Within GGA-PBEsol, CaPb$_{2}$Te$_{3}$ (calcium lead telluride) (Immm, orthorhombic) is found to have a V/N of 32.8 Å^3/atom.
C$_{11}$H$_{15}$AgCl$_{2}$N$_{2}$O$_{2}$ (P1, triclinic) was studied in LDA, where its calculated lowest direct bandgap equals 0.794 eV.
SmB₅C (P4mm) (+0.5% biaxial strain in the (001) plane) was studied in SCAN+rVV10, where its magnetization M equals 0.85 μB/atom.
HfZr$_{5}$C$_{6}$ (hafnium zirconium carbide) (P6/mmm, hexagonal) was studied in r²SCAN, where its formation energy equals -0.23 eV atom⁻¹.
K$_{2}$Ti$_{4}$O$_{9}$ (potassium titanium oxide) (C2/m, monoclinic) (at 16 gigapascals) was studied in r²SCAN (remark: doubtful), where its hole effective mass m$_{h}$* harmonically averaged over directions equals 4.408 m_0.
YLuTa$_{2}$N$_{4}$O$_{2}$ (Fmm2, orthorhombic) was studied in vdW-DF-cx (remark: doubtful: it includes the strain energy of another functional's geometry), where its formation energy equals -2.20 eV atom⁻¹.
Si5C2Sn3 (Cm) (+2% uniaxial strain along [010], other dimensions held) was studied in BEEF-vdW, where its N(E) within ~0.2 eV of E$_{F}$ equals 0.219 states/eV per atom.
Na$_{2}$InBiBr$_{6}$ (sodium indium bismuth bromide) (R3, rhombohedral) was studied in M05, where its calculated energy gap equals 4.11 eV.
Within LDA, Y$_{2}$Cr$_{2}$C$_{3}$ (yttrium chromium carbide) (C2/m, monoclinic) (-2% biaxial strain parallel to (001)) is found to have a N(E) within ~0.2 eV of E$_{F}$ of 0.628 states/eV per atom.
Mn$_{2}$CoInN (manganese cobalt indium nitride) (P4/mmm, tetragonal) (+2% biaxial strain parallel to (001)) was studied in GGA-PBEsol, where its magnetization M equals 0.67 μB/atom.
Within r²SCAN, Si$_{13}$C (Imm2, orthorhombic) (at 15 gigapascals) is found to have a V/N of 16.5 Å^3/atom.
Within PET-OMat-S+D3(BJ) (machine-learned potential), C14H8S6 (P21/c) (at 4 GPa) (remark: without LO-TO splitting) is found to have a highest optical phonon frequency at Γ of 3238 cm-1.